crystal & symmetry & theory & result \\
\hline
SmLaK$_{2}$S$_{4}$ & P2/m, No. 10 & r2SCAN+rVV10 & electron effective mass for density of states calculations 0.88 m_e; N$_{c}$ at 300 K 2.1e+19 cm⁻³; energy offset of the second conduction band from the first 0.06 eV; hole effective mass 1.2 m_e; hole density-of-states effective mass 1.8 m_e; N$_{V}$ (300 K) 6.1e+19 cm⁻³ \\
W$_{3}$Nd$_{2}$O$_{12}$ & C2/c, No. 15 & DFT (r2SCAN) & electron effective mass for density of states calculations 1.9 m_e; N$_{c}$ at 300 K 6.7e+19 cm⁻³; energy offset of the second conduction band from the first 0.12 eV; hole effective mass 6.3 m_e; hole density-of-states effective mass 6.1 m_e; N$_{V}$ (300 K) 3.8e+20 cm⁻³ \\
U$_{2}$RaNa$_{2}$O$_{7}$ & I4/mmm, No. 139 & r2SCAN+U & electron effective mass for density of states calculations 13 m_e; N$_{c}$ at 300 K 1.2e+21 cm⁻³; E(next same-spin CB) − E(lowest CB) 0.00 eV; hole density-of-states effective mass 38 m_e; N$_{V}$ (300 K) 5.8e+21 cm⁻³; E(VB) − E(VB−1) in the spin channel of the valence-band maximum 0.00 eV \\
CrMnMgS$_{4}$ & C2/c, No. 15 & DFT (r2SCAN) & electron effective mass for density of states calculations 0.79 m_e; N$_{c}$ at 300 K 1.8e+19 cm⁻³; E(next same-spin CB) − E(lowest CB) 0.91 eV; hole effective mass 1.1 m_e; hole density-of-states effective mass 1.9 m_e; N$_{V}$ (300 K) 6.7e+19 cm⁻³ \\
NaK$_{3}$P$_{2}$O$_{6}$F$_{2}$ & P-3m1, No. 164 & DFT (r2SCAN) & electron effective mass for density of states calculations 0.53 m_e; N$_{c}$ at 300 K 9.7e+18 cm⁻³; energy offset of the second conduction band from the first 2.73 eV; hole effective mass 3.0 m_e; hole density-of-states effective mass 4.7 m_e; N$_{V}$ (300 K) 2.6e+20 cm⁻³ \\
RbMnICl2 & P21/m & r2SCAN+U+rVV10 & electron effective mass for density of states calculations 7.2 m_e; N$_{c}$ at 300 K 4.8e+20 cm⁻³; E(next same-spin CB) − E(lowest CB) 0.00 eV; hole effective mass 7.3 m_e; hole density-of-states effective mass 5.8 m_e; N$_{V}$ (300 K) 3.5e+20 cm⁻³ \\
ZnCd$_{2}$AgF$_{8}$ & P-1, No. 2 & DFT (r2SCAN) & electron effective mass for density of states calculations 15 m_e; N$_{c}$ at 300 K 1.4e+21 cm⁻³; E(next same-spin CB) − E(lowest CB) 2.06 eV; hole effective mass 4.9 m_e; hole density-of-states effective mass 9.0 m_e; N$_{V}$ (300 K) 6.8e+20 cm⁻³ \\
GaLaOSe$_{2}$ & Pca2$_{1}$, No. 29 & DFT (r2SCAN) & electron effective mass for density of states calculations 1.6 m_e; N$_{c}$ at 300 K 5.1e+19 cm⁻³; energy offset of the second conduction band from the first 0.37 eV; hole effective mass 1.0 m_e; hole density-of-states effective mass 1.2 m_e; N$_{V}$ (300 K) 3.3e+19 cm⁻³ \\
AgRb$_{2}$Br$_{2}$Cl$_{2}$ & Pmm2, No. 25 & r2SCAN+rVV10 & electron effective mass for density of states calculations 12 m_e; N$_{c}$ at 300 K 1.1e+21 cm⁻³; E(next same-spin CB) − E(lowest CB) 2.88 eV; hole effective mass 3.6 m_e; hole density-of-states effective mass 8.3 m_e; N$_{V}$ (300 K) 6e+20 cm⁻³ \\
Tl2MgMnO6 & R3 & DFT (r2SCAN) & electron effective mass for density of states calculations 0.36 m_e; N$_{c}$ at 300 K 5.4e+18 cm⁻³; E(next same-spin CB) − E(lowest CB) 0.98 eV; hole effective mass 4.8 m_e; hole density-of-states effective mass 8.2 m_e; N$_{V}$ (300 K) 5.9e+20 cm⁻³ \\
C14H11NO4S & P-1 & r2SCAN+rVV10 & electron effective mass for density of states calculations 7.3 m_e; N$_{c}$ at 300 K 4.9e+20 cm⁻³; energy offset of the second conduction band from the first 0.19 eV; hole effective mass 20 m_e; hole density-of-states effective mass 13 m_e; N$_{V}$ (300 K) 1.2e+21 cm⁻³ \\
InNaF$_{3}$ & C2/m, No. 12 & DFT (r2SCAN) & electron effective mass for density of states calculations 0.63 m_e; N$_{c}$ at 300 K 1.2e+19 cm⁻³; energy offset of the second conduction band from the first 2.08 eV; hole effective mass 3.8 m_e; hole density-of-states effective mass 12 m_e; N$_{V}$ (300 K) 9.9e+20 cm⁻³ \\
Cs$_{2}$S$_{2}$ & P4$_{1}$2$_{1}$2, No. 92 & r2SCAN+rVV10 & electron effective mass for density of states calculations 5.1 m_e; N$_{c}$ at 300 K 2.9e+20 cm⁻³; energy offset of the second conduction band from the first 0.00 eV; hole effective mass 3.4 m_e; hole density-of-states effective mass 2.9 m_e; N$_{V}$ (300 K) 1.2e+20 cm⁻³ \\
Ra$_{3}$Fe$_{2}$CmO$_{9}$ & P-3m1, No. 164 & r2SCAN+U & electron effective mass for density of states calculations 2.6 m_e; N$_{c}$ at 300 K 1e+20 cm⁻³; E(next same-spin CB) − E(lowest CB) 0.87 eV; hole effective mass 3.0 m_e; hole density-of-states effective mass 11 m_e; N$_{V}$ (300 K) 9e+20 cm⁻³ \\
VAlInF$_{6}$ & P312, No. 149 & r2SCAN+U & electron effective mass for density of states calculations 1.5 m_e; N$_{c}$ at 300 K 4.6e+19 cm⁻³; E(next same-spin CB) − E(lowest CB) 1.27 eV; energy separation to the opposite-spin conduction band minimum 0.04 eV; hole effective mass 31 m_e; hole density-of-states effective mass 15 m_e \\
NiCl$_{2}$O$_{8}$ & R-3, No. 148 & r2SCAN+rVV10 & electron effective mass for density of states calculations 24 m_e; N$_{c}$ at 300 K 2.9e+21 cm⁻³; E(next same-spin CB) − E(lowest CB) 0.00 eV; energy separation to the opposite-spin conduction band minimum 2.62 eV; hole effective mass 38 m_e; hole density-of-states effective mass 27 m_e \\
NpRb$_{3}$Sb$_{2}$Te$_{6}$ & C2/m, No. 12 & r2SCAN+rVV10 & electron effective mass for density of states calculations 1.0 m_e; N$_{c}$ at 300 K 2.6e+19 cm⁻³; E(next same-spin CB) − E(lowest CB) 0.13 eV; hole effective mass 43 m_e; hole density-of-states effective mass 13 m_e; N$_{V}$ (300 K) 1.1e+21 cm⁻³ \\
UMgRbBr$_{6}$ & P-31c, No. 163 & r2SCAN+U & electron effective mass for density of states calculations 7.1 m_e; N$_{c}$ at 300 K 4.7e+20 cm⁻³; E(next same-spin CB) − E(lowest CB) 0.00 eV; energy separation to the opposite-spin conduction band minimum 0.25 eV; hole density-of-states effective mass 35 m_e; N$_{V}$ (300 K) 5.3e+21 cm⁻³ \\
Ag$_{2}$GeSiSe$_{4}$ & Pmn2$_{1}$, No. 31 & r2SCAN+rVV10 & electron effective mass for density of states calculations 1.0 m_e; N$_{c}$ at 300 K 2.6e+19 cm⁻³; energy offset of the second conduction band from the first 0.08 eV; hole effective mass 0.52 m_e; hole density-of-states effective mass 1.4 m_e; N$_{V}$ (300 K) 4.1e+19 cm⁻³ \\
Ga2GeSe6 & C2/c & r2SCAN+rVV10 & electron effective mass for density of states calculations 3.5 m_e; N$_{c}$ at 300 K 1.7e+20 cm⁻³; energy offset of the second conduction band from the first 0.20 eV; hole effective mass 2.1 m_e; hole density-of-states effective mass 3.2 m_e; N$_{V}$ (300 K) 1.4e+20 cm⁻³ \\
Rb$_3$MoO$_3$F$_3$ & R3, #146 & DFT (r2SCAN) & electron effective mass for density of states calculations 3.8 m_e; N$_{c}$ at 300 K 1.8e+20 cm⁻³; energy offset of the second conduction band from the first 0.23 eV; hole density-of-states effective mass 36 m_e; N$_{V}$ (300 K) 5.5e+21 cm⁻³; ΔE(VB1–VB2) 0.14 eV \\
AgCaGe$_{2}$O$_{6}$ & C2/c, No. 15 & DFT (r2SCAN) & electron effective mass for density of states calculations 15 m_e; N$_{c}$ at 300 K 1.5e+21 cm⁻³; E(next same-spin CB) − E(lowest CB) 0.00 eV; hole effective mass 13 m_e; hole density-of-states effective mass 9.7 m_e; N$_{V}$ (300 K) 7.6e+20 cm⁻³ \\
InRb$_{2}$P & Amm2, No. 38 & r2SCAN+rVV10 & electron effective mass for density of states calculations 2.1 m_e; N$_{c}$ at 300 K 7.5e+19 cm⁻³; energy offset of the second conduction band from the first 1.94 eV; hole effective mass 0.88 m_e; hole density-of-states effective mass 1.9 m_e; N$_{V}$ (300 K) 6.6e+19 cm⁻³ \\
SnCrNa$_{2}$Br$_{6}$ & P1, No. 1 & r2SCAN+U+rVV10 & electron effective mass for density of states calculations 5.0 m_e; N$_{c}$ at 300 K 2.8e+20 cm⁻³; E(next same-spin CB) − E(lowest CB) 1.41 eV; hole effective mass 3.7 m_e; hole density-of-states effective mass 3.6 m_e; N$_{V}$ (300 K) 1.7e+20 cm⁻³ \\
Na$_{3}$As & Fm-3m, No. 225 & DFT (r2SCAN) & electron effective mass for density of states calculations 0.097 m_e; N$_{c}$ at 300 K 7.6e+17 cm⁻³; energy offset of the second conduction band from the first 4.18 eV; hole effective mass 1.1 m_e; hole density-of-states effective mass 5.0 m_e; N$_{V}$ (300 K) 2.8e+20 cm⁻³ \\
ordered InBr$_{0.8}$Cl$_{0.2}$ & R-3m, No. 166 & r2SCAN+rVV10 & electron effective mass for density of states calculations 0.30 m_e; N$_{c}$ at 300 K 4.2e+18 cm⁻³; energy offset of the second conduction band from the first 0.95 eV; hole effective mass 0.30 m_e; hole density-of-states effective mass 0.65 m_e; N$_{V}$ (300 K) 1.3e+19 cm⁻³ \\
TlCaErBr6 & P-31c & r2SCAN+rVV10 & electron effective mass for density of states calculations 2.5 m_e; N$_{c}$ at 300 K 1e+20 cm⁻³; energy offset of the second conduction band from the first 0.00 eV; hole effective mass 0.80 m_e; hole density-of-states effective mass 0.77 m_e; N$_{V}$ (300 K) 1.7e+19 cm⁻³ \\
EuAl$_2$As$_2$O$_7$ & R32, #155 & DFT (r2SCAN) & electron effective mass for density of states calculations 3.2 m_e; N$_{c}$ at 300 K 1.4e+20 cm⁻³; E(next same-spin CB) − E(lowest CB) 0.80 eV; energy separation to the opposite-spin conduction band minimum 0.06 eV; E(VB) − E(VB−1) in the spin channel of the valence-band maximum 0.00 eV \\
RhMgRbF$_{6}$ & Imma, No. 74 & DFT (r2SCAN) & electron effective mass for density of states calculations 6.4 m_e; N$_{c}$ at 300 K 4.1e+20 cm⁻³; energy offset of the second conduction band from the first 0.82 eV; hole effective mass 5.6 m_e; hole density-of-states effective mass 8.3 m_e; N$_{V}$ (300 K) 5.9e+20 cm⁻³ \\
AlN$_{2}$H$_{6}$F$_{3}$ & C2/m, No. 12 & r2SCAN+rVV10 & electron effective mass for density of states calculations 0.53 m_e; N$_{c}$ at 300 K 9.7e+18 cm⁻³; energy offset of the second conduction band from the first 3.24 eV; hole effective mass 1.5 m_e; hole density-of-states effective mass 1.8 m_e; N$_{V}$ (300 K) 6e+19 cm⁻³ \\
Sr2LuUO6 & Fm-3m & r2SCAN+U & electron effective mass for density of states calculations 13 m_e; N$_{c}$ at 300 K 1.2e+21 cm⁻³; E(next same-spin CB) − E(lowest CB) 0.00 eV; hole density-of-states effective mass 36 m_e; N$_{V}$ (300 K) 5.4e+21 cm⁻³; E(VB) − E(VB−1) in the spin channel of the valence-band maximum 1.11 eV \\
ScGdH$_{2}$Cl$_{4}$ & P-6m2, No. 187 & r2SCAN+rVV10 & electron effective mass for density of states calculations 7.0 m_e; N$_{c}$ at 300 K 4.6e+20 cm⁻³; E(next same-spin CB) − E(lowest CB) 0.00 eV; hole effective mass 3.8 m_e; hole density-of-states effective mass 4.9 m_e; N$_{V}$ (300 K) 2.7e+20 cm⁻³ \\